First-principles data

Calculations on the (3 0 1) surface plane of Sc2ZrGe3 (Cmcm, #63) with r²SCAN yield a specific surface energy of 1.17 J/m2.
Calculations on a neutral N vacancy in MnScHf2N4 (P4/mmm) with r²SCAN yield a vacancy-induced change in total magnetic moment of -0.51 μB.